With LAK on r2SCAN geometries, we obtain for a Zn atom (bonded to 4 O; 3.47 Å from the defect) at interstitial H (charge -1; as a hydroxyl; nearest metals Zn at 2.5 Å, Zn at 2.5 Å, Zn at 2.7 Å, In at 2.9 Å and Zn at 3.1 Å) in amorphous oxide of In and Zn in the atomic ratio 1:2 (remark: such values missed their lab check; a learned potential made the glass; it may ionize in a larger cell; metals trap two of the electrons, and in HSE06 such forms are almost never as stable as charge +1; includes a lasting rearrangement of the glass) a C_Q(⁶⁷Zn) of -11.8 MHz.
Calculations on a Zn atom (bonded to 5 O; 3.59 Å from the defect) at an O vacancy holding one H (charge +1; as H on metal; the missing O was bonded to 1 In, 2 Ga and 1 Zn; nearest metals Ga at 1.8 Å, Ga at 2.1 Å, In at 2.2 Å, Zn at 2.4 Å and Zn at 3.6 Å) in a-InGaZnO (In:Ga:Zn = 1:2:1) with r2SCAN (remark: such values missed their lab check; a learned potential made the glass) yield a C_Q(⁶⁷Zn) of -30.5 MHz and a quadrupolar asymmetry of 0.63.
With r2SCAN, we obtain for a Zn atom (bonded to 5 O at 1.93 to 2.25 Å) in InGaZnO₄ in the amorphous state (defect-free, melt-quenched sample 1) (remark: such values missed their lab check; a learned potential made the glass) a C_Q(⁶⁷Zn) of -19.9 MHz and a quadrupolar asymmetry of 0.89.
Calculations on a Zn atom (bonded to 4 O; 3.63 Å from the defect) at an O vacancy holding one H (charge +1; as H on metal; the missing O was bonded to 2 In, 1 Ga and 1 Zn; nearest metals Ga at 2.0 Å, In at 2.3 Å, In at 2.5 Å, Zn at 2.5 Å and In at 3.4 Å) in a-InGaZnO (In:Ga:Zn = 5:1:3) with HSE06 on r2SCAN geometries (remark: such values missed their lab check; a learned potential made the glass) yield a C_Q(⁶⁷Zn) of 27.9 MHz.
With LAK on r2SCAN geometries, we obtain for a Zn atom (bonded to 4 O; 2.85 Å from the defect) at interstitial H (charge +1; as a hydroxyl; nearest metals Zn at 2.2 Å, Ga at 2.4 Å, Zn at 2.4 Å, In at 2.6 Å and In at 2.8 Å) in a-InGaZnO (In:Ga:Zn = 2:1:1) (remark: such values missed their lab check; a learned potential made the glass) a C_Q(⁶⁷Zn) of -22.6 MHz.
With HSE06 on r2SCAN geometries, we obtain for a Zn atom (bonded to 3 O at 1.88 to 1.92 Å) in a-InGaZnO (In:Ga:Zn = 1:3:2) (defect-free, melt-quenched sample 3) (remark: such values missed their lab check; a learned potential made the glass) a C_Q(⁶⁷Zn) of 52.5 MHz.
Calculations on a Zn atom (bonded to 4 O at 1.92 to 2.03 Å) in a-InGaZnO (In:Ga:Zn = 1:1:4) (defect-free, melt-quenched sample 2) with r2SCAN (remark: such values missed their lab check; a learned potential made the glass) yield a C_Q(⁶⁷Zn) of -20.2 MHz and a quadrupolar asymmetry of 0.47.
Calculations on a Zn atom (bonded to 4 O; 3.83 Å from the defect) at an O vacancy holding two H (charge 0; as two H on metals; the missing O was bonded to 1 In, 1 Ga and 2 Zn; nearest metals Zn at 1.9 Å, Ga at 1.9 Å, Zn at 2.2 Å, In at 2.8 Å and Ga at 3.4 Å) in a-InGaZnO (In:Ga:Zn = 3:1:2) with LAK on r2SCAN geometries (remark: such values missed their lab check; a learned potential made the glass) yield a C_Q(⁶⁷Zn) of 26.3 MHz.
With LAK on r2SCAN geometries, we obtain for a Zn atom (bonded to 4 O at 1.96 to 2.05 Å) in amorphous oxide of Ga and Zn in the atomic ratio 1:1 (defect-free, melt-quenched sample 1) (remark: such values missed their lab check; a learned potential made the glass) a C_Q(⁶⁷Zn) of 21.0 MHz.
Calculations on a Zn atom (bonded to 4 O at 1.91 to 2.12 Å) in a-InGaZnO (In:Ga:Zn = 4:2:3) (defect-free, melt-quenched sample 5) with HSE06 on r2SCAN geometries (remark: such values missed their lab check; a learned potential made the glass) yield a C_Q(⁶⁷Zn) of 28.5 MHz.
Calculations on a Zn atom (bonded to 4 O at 1.91 to 2.13 Å) in a-InGaZnO (In:Ga:Zn = 4:1:1) (defect-free, melt-quenched sample 4) with r2SCAN (remark: such values missed their lab check; a learned potential made the glass) yield a C_Q(⁶⁷Zn) of -26.9 MHz and a quadrupolar asymmetry of 0.57.
With HSE06 on r2SCAN geometries, we obtain for a Zn atom (bonded to 4 O; to 5 O without the defect; 2.27 Å from the defect) at an O vacancy (charge +2; the missing O was bonded to 3 In and 1 Zn; nearest metals Zn at 2.3 Å, In at 2.3 Å, In at 2.4 Å, In at 2.7 Å and Zn at 3.1 Å) in amorphous In-Ga-Zn oxide (In:Ga:Zn = 10:1:1) (remark: such values missed their lab check; a learned potential made the glass) a C_Q(⁶⁷Zn) of 23.2 MHz.
With LAK on r2SCAN geometries, we obtain for a Zn atom (bonded to 4 O; 2.60 Å from the defect) at interstitial H (charge +1; as a hydroxyl; nearest metals Zn at 2.3 Å, Ga at 2.4 Å, Zn at 2.6 Å, Zn at 2.8 Å and Ga at 3.1 Å) in amorphous oxide of Ga and Zn in the atomic ratio 2:1 (remark: such values missed their lab check; a learned potential made the glass; the sign means little, as η is near 1) a C_Q(⁶⁷Zn) of 16.0 MHz.
With LAK on r2SCAN geometries, we obtain for a Zn atom (bonded to 4 O; 3.58 Å from the defect) at interstitial H (charge +1; as a hydroxyl; nearest metals Ga at 2.4 Å, In at 2.6 Å, In at 2.7 Å, In at 2.8 Å and In at 3.1 Å) in a-InGaZnO (In:Ga:Zn = 2:1:3) (remark: such values missed their lab check; a learned potential made the glass) a C_Q(⁶⁷Zn) of -32.1 MHz.
Calculations on a Zn atom (bonded to 4 O at 1.88 to 2.08 Å) (the higher in coupling of 2 such) in amorphous oxide of In and Zn in the atomic ratio 1:5 (defect-free, melt-quenched sample 1) with r2SCAN (remark: such values missed their lab check; a learned potential made the glass) yield a C_Q(⁶⁷Zn) of -29.0 MHz and a quadrupolar asymmetry of 0.44.
Calculations on a Zn atom (bonded to 4 O at 1.95 to 2.00 Å) in amorphous oxide of In and Zn in the atomic ratio 1:1 (defect-free, melt-quenched sample 3) with r2SCAN with semicore states (remark: such values missed their lab check; a learned potential made the glass) yield a C_Q(⁶⁷Zn) of 10.1 MHz.
Calculations on a Zn atom (bonded to 3 O and 1 H; to 4 O without the defect; 1.81 Å from the defect) at an O vacancy holding two H (charge +2; as one H on metal and a hydroxyl; the missing O was bonded to 1 In and 3 Zn; nearest metals Zn at 2.0 Å, Zn at 2.3 Å, Zn at 2.4 Å, In at 2.4 Å and Zn at 3.2 Å) in amorphous oxide of In and Zn in the atomic ratio 1:3 with r2SCAN (remark: such values missed their lab check; a learned potential made the glass) yield a C_Q(⁶⁷Zn) of 28.9 MHz and a quadrupolar asymmetry of 0.49.
With HSE06 on r2SCAN geometries, we obtain for a Zn atom (bonded to 4 O; to 5 O without the defect; 2.29 Å from the defect) at an O vacancy holding two H (charge 0; as two H on metals; the missing O was bonded to 2 Ga and 2 Zn; nearest metals Zn at 1.8 Å, Ga at 2.0 Å, Ga at 2.1 Å, Zn at 2.3 Å and Ga at 3.3 Å) in amorphous Ga-Zn oxide (Ga:Zn = 5:1) (remark: such values missed their lab check; a learned potential made the glass) a C_Q(⁶⁷Zn) of -20.5 MHz.
Calculations on a Zn atom (bonded to 4 O at 1.96 to 2.10 Å) in amorphous oxide of Ga and Zn in the atomic ratio 1:5 (defect-free, melt-quenched sample 1) with HSE06 on r2SCAN geometries (remark: such values missed their lab check; a learned potential made the glass) yield a C_Q(⁶⁷Zn) of 26.8 MHz.
Calculations on a Zn atom (bonded to 4 O at 1.93 to 2.03 Å) in amorphous oxide of In and Zn in the atomic ratio 5:1 (defect-free, melt-quenched sample 1) with r2SCAN with semicore states (remark: such values missed their lab check; a learned potential made the glass) yield a C_Q(⁶⁷Zn) of 22.5 MHz.
With r2SCAN, we obtain for a Zn atom (bonded to 4 O; 3.31 Å from the defect) at an O vacancy (charge 0; the missing O was bonded to 2 Ga and 2 Zn; nearest metals Ga at 1.4 Å, Ga at 1.6 Å, Zn at 2.1 Å, Zn at 2.5 Å and Zn at 3.3 Å) in a-InGaZnO (In:Ga:Zn = 1:3:6) (remark: such values missed their lab check; a learned potential made the glass) a C_Q(⁶⁷Zn) of -17.0 MHz and a quadrupolar asymmetry of 0.75.
With LAK on r2SCAN geometries, we obtain for a Zn atom (bonded to 3 O at 1.84 to 2.03 Å) in a-InGaZnO (In:Ga:Zn = 1:1:2) (defect-free, melt-quenched sample 1) (remark: such values missed their lab check; a learned potential made the glass; the sign means little, as η is near 1) a C_Q(⁶⁷Zn) of 47.5 MHz.
Calculations on a Zn atom (bonded to 4 O; 2.74 Å from the defect) at an O vacancy holding one H (charge +1; as H on metal; the missing O was bonded to 1 In and 3 Zn; nearest metals In at 2.0 Å, Zn at 2.1 Å, Zn at 2.2 Å, Zn at 2.7 Å and Zn at 3.2 Å) in a-InGaZnO (In:Ga:Zn = 3:1:1) with HSE06 on r2SCAN geometries (remark: such values missed their lab check; a learned potential made the glass) yield a C_Q(⁶⁷Zn) of 26.5 MHz.
With r2SCAN with semicore states, we obtain for a Zn atom (bonded to 4 O at 1.93 to 2.00 Å) in a-InGaZnO (In:Ga:Zn = 5:1:6) (defect-free, melt-quenched sample 3) (remark: such values missed their lab check; a learned potential made the glass) a C_Q(⁶⁷Zn) of 24.0 MHz.